First-principles data

GaCr<sub>3</sub>O<sub>6</sub> in Pna2<sub>1</sub>, #33 / HSE06 / ΔH<sub>f</sub>: -2.2 eV/atom
K<sub>2</sub>Sn<sub>3</sub>O<sub>7</sub> in P-1, #2 / G₀W₀@r²SCAN (with r²SCAN's spin-orbit coupling added) / calculated lowest direct energy gap at the G0W0 level including spin–orbit interaction: 4.89 eV / calculated energy difference between the lowest direct and fundamental quasiparticle gaps (G₀W₀ including spin–orbit coupling): 0.02 eV
Mn<sub>4</sub>Pd in I4/m, #87 / r2SCAN / ρ: 7.38 g/cc / energy above the convex hull of competing phases: 5 meV atom⁻¹ / crystal binding energy relative to isolated atoms: 3.62 eV/atom / N(E<sub>F</sub>): 0.45 per eV per atom
Ba<sub>4</sub>Ni<sub>3</sub>V(P<sub>2</sub>O<sub>7</sub>)<sub>4</sub> in P1, #1 / r²SCANh / r2SCANh band gap: 1.63 eV
CaAuSb in F-43m / r2SCAN / ρ: 7.70 g/cc / energy above the convex hull of competing phases: -102 meV atom⁻¹ / crystal binding energy relative to isolated atoms: 3.59 eV/atom / N(E<sub>F</sub>): 0.01 per eV per atom
Ca<sub>4</sub>Cu<sub>5</sub>Ag in C2/m, #12 / r2SCAN / ΔH<sub>f</sub>: -0.1 eV/atom
Ba<sub>4</sub>Sc<sub>3</sub>NpO<sub>12</sub> in Im-3m, #229, no spin / r2SCAN / volume per atom: 15 Å³ per atom
(101) PbCdBr<sub>4</sub> surface in P2/c, #13 / r²SCAN+rVV10 / E<sub>surf</sub>: 0.2 J/m2